Computed values

Task: estimate the r²SCAN result for Sm2Co15Ga2 [No. 166].
Answer: volume 13.1 Å³ per atom

Q: What does r2SCAN+rVV10 give for AgCTeO3F3 [R-3]?
A: The volume is 17.0 Å³ per atom.

Task: estimate the r²SCAN result for LaMn2Ge2 [I4/mmm].
Answer: volume 19.7 Å³ per atom

Q: What does r²SCAN give for La5IrSb2 [No. 62]?
A: The volume is 31.6 Å³ per atom.